First-principles data

[r2SCAN+rVV10] Au(001) on TaN-ended Ta2N(10−11) (ε-Fe2N structure): W_sep = 2.57 J m-2, work of adhesion W_ad (at most 2γ_metal) = 2.57 J m-2, contact angle = 32 °, interface distance d_int = 1.83 Å
[r2SCAN+rVV10] cubic SiGe(110) on top of cubic CdSe(110): W_sep = 1.03 J m-2, shortest nearest-neighbor distance across the interface = 2.32 Å
[r2SCAN+rVV10 with HSE06 band edges] I-42m Cu2CdSnTe4(101) on P42/nmc HfO2(101): VBO (film relative to the substrate) = 3.55 eV, CBO (film relative to the substrate) = -2.24 eV
[r2SCAN+rVV10] cubic Ta(110) on top of tetragonal NdSF(001) (remark: this method failed a lab check: work of separation): W_sep = 2.46 J m-2
[DFT (r2SCAN)] interface between crystalline Ta3WN4 and a-ZrO2, with 7 interfacial O atoms per nm² (remark: a learned potential made the glass; this method failed its lab check): eWF = 4.969 eV
[r2SCAN+rVV10] Ag(001)/ZrO2(111) (baddeleyite structure) stack (remark: this method failed a lab check: a work of adhesion's change between two substrates): W_sep = 0.71 J m-2, work of adhesion W_ad (at most 2γ_metal) = 0.71 J m-2, contact angle = 117 ° [measured: Ag on ZrO2: work of adhesion = 0.43 J/m² (liquid metal)]
[r2SCAN+rVV10] cubic CoSi(110) on top of monoclinic TiS3(001): shortest nearest-neighbor distance across the interface = 2.20 Å, interface dipole = 0.04 eV
[r2SCAN+rVV10] Re(0001)/TiO2-ended SrTiO3(001) (cubic perovskite structure) stack: interface distance d_int = 1.83 Å
[hybrid DFT (HSE06)] Ir impurity at the Ni site of the NiSi(001)/Si(001) heterointerface, 1.12×10¹⁴ atoms/cm² (remark: an idealized interface; the same calculation in r2SCAN failed its lab check): electron barrier change due to interface doping, Φ_Bn(doped) − Φ_Bn(clean) = 0.01 eV
[r2SCAN+rVV10 with HSE06 band edges] monoclinic Pb2O3(10-1)/rhombohedral CuAlO2(01-12) stack: VBO (film relative to the substrate) = -0.71 eV, CBO (film relative to the substrate) = -2.22 eV
[DFT (r2SCAN)] thallium occupying germanium or silicon sites at the interface of silicon grown on (001)-oriented Si0.75Ge0.25, 1.66×10¹⁴ atoms/cm² (remark: the alloy is an ordered stand-in): substitutional impurity energy on the silicon site in the bulk region of Si0.75Ge0.25, referenced to the principal interface site = 0.03 eV, substitutional impurity energy on the germanium site in the bulk region of Si0.75Ge0.25, referenced to the principal interface site = 0.05 eV, E(Si site, 6th atomic layer of Si0.75Ge0.25) − E(main interface site) = -0.03 eV, energy on the Si site in the third Si0.75Ge0.25 atomic layer relative to the main interface site = 0.00 eV, energy difference ΔE (Ge site in the 2nd Si0.75Ge0.25 atomic plane minus main interfacial site) = 0.06 eV, energy difference ΔE (Si site in the 2nd Si0.75Ge0.25 atomic plane minus main interfacial site) = 0.02 eV
[r2SCAN+rVV10] P42/nmc ZrO2(100) on Cm ScAl3N4(010) [wurtzite (11-20)]: W_sep = 2.10 J m-2, shortest nearest-neighbor distance across the interface = 1.76 Å, interface dipole = -0.81 eV
[r2SCAN+rVV10 with HSE06 band edges] tetragonal KGa3(110)/rhombohedral SnSb2Te4(0001) stack: VBO (film relative to the substrate) = 0.13 eV, CBO (film relative to the substrate) = 0.43 eV
[DFT (r2SCAN)] Sr5Si3/ZnSe(110) stack: energy per unit interface area = -1.61 J m-2
[r2SCAN+rVV10 with HSE06 band edges] cubic RbGeI3(110)/cubic BAs(110) stack: VBO (film relative to the substrate) = 0.49 eV, CBO (film relative to the substrate) = -0.91 eV
[r2SCAN+rVV10] trigonal Si3N4(10-10) on top of orthorhombic YFeO3(001): W_sep = 4.04 J m-2, shortest nearest-neighbor distance across the interface = 1.67 Å, interface dipole = 3.10 eV
[r2SCAN+rVV10] cubic ScNiSb(110) on top of orthorhombic Zn2SnO4(010) [spinel (110)]: W_sep = 2.75 J m-2, shortest nearest-neighbor distance across the interface = 1.99 Å, interface dipole = -0.01 eV
[r2SCAN with HSE06 band edges] PtSn4/Ge(001) stack (remark: this method failed its lab check): electron injection barrier = 0.68 eV, hole injection barrier = -0.02 eV
[r2SCAN+rVV10 with HSE06 band edges] tetragonal Si3Ge(110) [diamond structure (100)]/orthorhombic PdS2(001) stack: VBO (film relative to the substrate) = -0.16 eV, CBO (film relative to the substrate) = -0.24 eV
[DFT (r2SCAN)] Ta5Si3 on Si(111), with segregated Er: energy per unit interface area = 0.95 J m-2
[r2SCAN+rVV10 with HSE06 band edges] P42/mnm SnO2(100) on R-3c Ga2O3(10-11): VBO (film relative to the substrate) = -0.11 eV, CBO (film relative to the substrate) = -1.89 eV
[DFT (r2SCAN)] H interstitial at the Y3Si5/Si interface with Y3Si5(0001) ∥ Si(111), 1.3×10¹⁴ atoms/cm² (remark: an idealized interface; this method failed its lab check): segregation energy from bulk Si = -2.49 eV, segregation energy E_seg from the Y3Si5 interior = -0.61 eV, energy to move the dopant from the silicon interior to the Y3Si5 interior = -1.89 eV, electron barrier change due to interface doping, Φ_Bn(doped) − Φ_Bn(clean) = -0.01 eV
[r2SCAN+rVV10] Fm-3m ThN(111) on Fm-3m CoSi2(111): W_sep = 4.68 J m-2, shortest nearest-neighbor distance across the interface = 2.95 Å, work function difference (film minus the substrate) = -1.50 eV
[r2SCAN+rVV10] Pm-3m ZrRh3(110) on P-4m2 AlGaAs2(100) [zincblende (110)] (remark: this method failed a lab check: work of separation): W_sep = 3.38 J m-2